r2SCAN+rVV10 predicts that manganese cluster (n = 2) on a bare InP(110) substrate (most stable configuration found, no reaction with the surface) (remark: this method missed its lab check; an atom lies within the surface; the intact adatom is only metastable; a much lower form may have been missed; rests on an intact structure that is metastable against reacting with the surface; the heaped form may be barely stable, or a saddle) has an energy released per atom when isolated adatoms aggregate into the cluster (positive if exothermic) of 0.10 eV and an energy to remove one atom from the cluster as an isolated adatom of 0.20 eV. r2SCAN+rVV10 gives a 2-atom Fe cluster on Pt(111) (lowest form found, unreacted with the surface) (remark: this method missed its lab check; includes a change of the slab's own moment; the program warned about an electronic state) an energy released per atom when isolated adatoms aggregate into the cluster (positive if exothermic) of -0.07 eV, an energy to remove one atom from the cluster as an isolated adatom of -0.13 eV, an energy per atom relative to the bulk metal of 0.27 eV and an Eb/n relative to isolated gas-phase atoms (positive = bound) of 4.61 eV. PBEsol gives a 4-atom Sb cluster on bare MgO(100) (lowest form found, unreacted with the surface) (remark: the same calculation in r2SCAN+rVV10 missed its lab check) an energy released per atom when isolated adatoms aggregate into the cluster (positive if exothermic) of 1.96 eV, an energy to remove one atom from the cluster as an isolated adatom of 3.04 eV, an Eb/n relative to isolated gas-phase atoms (positive = bound) of 2.72 eV and a fragmentation energy into adsorbed clusters of 2 and 2 atoms of 2.82 eV. HSE06+D3(BJ)//r2SCAN+rVV10 predicts that Sn_4 supported on Si(100)(2×1)-H, two H per dimer (one on each dimer atom) (most stable configuration found, no reaction with the surface) (remark: the same calculation in r2SCAN+rVV10 missed its lab check; the intact adatom is only metastable; rests on an intact structure that is metastable against reacting with the surface) has an energy released per atom when isolated adatoms aggregate into the cluster (positive if exothermic) of 1.31 eV. r2SCAN+rVV10 gives a 2-atom Ru cluster on bare Ge(100), with buckled dimers (p(2×2)) (lowest form found, including any reaction with the surface) (remark: this method missed its lab check; an atom lies within the surface; the lowest form lies wholly beneath the top layer; it reacts with the surface, and a lower structure may well be missing) an energy released per atom when isolated adatoms aggregate into the cluster (positive if exothermic) of -0.69 eV, an energy per atom relative to the bulk metal of 1.01 eV and an Eb/n relative to isolated gas-phase atoms (positive = bound) of 5.66 eV. PBEsol predicts that Nb6 cluster on Al(111) (most stable configuration found, no reaction with the surface) (remark: the same calculation in r2SCAN+rVV10 missed its lab check; a larger cell may hold a lower, longer shape; rests on an intact structure that is metastable against reacting with the surface) has an energy released per atom when isolated adatoms aggregate into the cluster (positive if exothermic) of 1.71 eV, an energy to remove one atom from the cluster as an isolated adatom of 1.99 eV, an energy per atom relative to the bulk metal of 1.48 eV, a fragmentation energy into adsorbed clusters of 4 and 2 atoms of 1.50 eV and a fragmentation energy into adsorbed clusters of 3 and 3 atoms of 1.04 eV. RPBE gives Pd 5-atom cluster supported on TiN(111) with a complete O layer occupying the next layer of N sites (most stable configuration found, no reaction with the surface) (remark: the same calculation in r2SCAN+rVV10 missed its lab check; an idealized termination) an energy released per atom when isolated adatoms aggregate into the cluster (positive if exothermic) of 0.80 eV, an energy to remove one atom from the cluster as an isolated adatom of 0.88 eV, an Eb/n relative to isolated gas-phase atoms (positive = bound) of 1.65 eV and a fragmentation energy into adsorbed clusters of 3 and 2 atoms of 2.50 eV. r2SCAN+rVV10 predicts that a 3-atom Pt cluster on bare C54-TiSi₂(001) (lowest-energy configuration found, surface reaction allowed) (remark: this method missed its lab check; may include a change of the surface itself; it reacts with the surface, and a lower structure may well be missing; the thin slab distorts; the surface is metastable, as it has a lower form) has an energy released per atom when isolated adatoms aggregate into the cluster (positive if exothermic) of 0.44 eV, an energy per atom relative to the bulk metal of -1.20 eV and an Eb/n relative to isolated gas-phase atoms (positive = bound) of 7.31 eV. r2SCAN+rVV10 predicts that Fe2 cluster on Ti(0001) (most stable configuration found, no reaction with the surface) (remark: this method missed its lab check; the slab's magnetism may be an artefact; its magnetic state differs between methods) has an energy released per atom when isolated adatoms aggregate into the cluster (positive if exothermic) of 0.21 eV, an energy to remove one atom from the cluster as an isolated adatom of 0.42 eV, an energy per atom relative to the bulk metal of 0.76 eV and an Eb/n relative to isolated gas-phase atoms (positive = bound) of 4.12 eV. PBEsol gives a 3-atom In cluster on α-cristobalite SiO2(101) with 2.4 OSiMe3 and 2.4 OH per nm² (lowest form found, unreacted with the surface) (remark: the same calculation in r2SCAN+rVV10 missed its lab check; an atom lies within the surface; may include a change of the surface itself) an energy released per atom when isolated adatoms aggregate into the cluster (positive if exothermic) of 0.67 eV and an energy to remove one atom from the cluster as an isolated adatom of 1.28 eV. PBEsol gives a 2-atom Zn cluster on bare GaAs(110) (lowest form found, unreacted with the surface) (remark: the same calculation in r2SCAN+rVV10 missed its lab check) an energy released per atom when isolated adatoms aggregate into the cluster (positive if exothermic) of -0.04 eV, an energy to remove one atom from the cluster as an isolated adatom of -0.08 eV, an energy per atom relative to the bulk metal of 0.66 eV and an Eb/n relative to isolated gas-phase atoms (positive = bound) of 0.93 eV. r2SCAN+rVV10 predicts that a supported Pd_4 cluster on 1L PtSe₂ (1T polytype) (most stable configuration found, no reaction with the surface) (remark: this method missed its lab check) has an energy released per atom when isolated adatoms aggregate into the cluster (positive if exothermic) of 0.31 eV and an Eb/n relative to isolated gas-phase atoms (positive = bound) of 3.03 eV.